First-principles data

Within vdW-DF3-opt2, a (0 1 0) slab of Cu4Ru2La3 (C2/m) (slab thickness = 6.3 Å) (remark: doubtful: it includes the strain energy of another functional's geometry) is found to have a surface energy per unit area of 1.35 J/m².

A (1 0 0) slab of InMg2NaSe4 (I-42m) (slab thickness = 15.6 Å) was studied in BEEF-vdW (remark: doubtful: it includes the strain energy of another functional's geometry), where its surface energy per unit area equals 0.62 J/m².

Within BEEF-vdW, a (1 0 0) slab of Pt3Co (I4/mmm) (slab thickness = 5.7 Å) (remark: doubtful: it includes the strain energy of another functional's geometry) is found to have a surface energy per unit area of 1.95 J/m².

Within rMS-RPBEl, a (1 1 0) slab of GaRhFeZr (F-43m) (slab thickness = 8.6 Å) (remark: doubtful: it includes the strain energy of another functional's geometry) is found to have a surface energy per unit area of 1.88 J/m².

Within r²SCAN, the (110) surface of BaGeP2 (I-42d) (20.3 Å film) is found to have a surface energy per unit area of 0.49 J/m².

A (11-20) slab of Ni2PdPt (R-3m) (slab thickness = 8.0 Å) was studied in WC (remark: doubtful: it includes the strain energy of another functional's geometry), where its surface energy per unit area equals 2.39 J/m².

Within r²SCAN, a (1 0 0) slab of Al2Ni2Y (I4/mmm) (slab thickness = 5.9 Å) is found to have a surface energy per unit area of 1.64 J/m².

Within r2SCAN+SOC, the (110) surface of PdAg2GaF6 (P-1) (6.5 Å film) (remark: doubtful: it includes the strain energy of another functional's geometry) is found to have a surface energy per unit area of 0.52 J/m².